Computed values

compound; case; functional; remark; segregation energy from the film's middle (negative if favorable) [eV per Sc]
freestanding (-111)-oriented monoclinic HfO2 (P21/c) thin film with a thickness of 6 cation layers; clean film with 2 Sc on the Hf sublattice and 1 O vacancy per cell (A = 44 Å²), Sc in the cation layer nearest the vacuum; PBEsol on r²SCAN+rVV10 geometries; the same calculation in r2SCAN+rVV10 missed its lab check; -0.677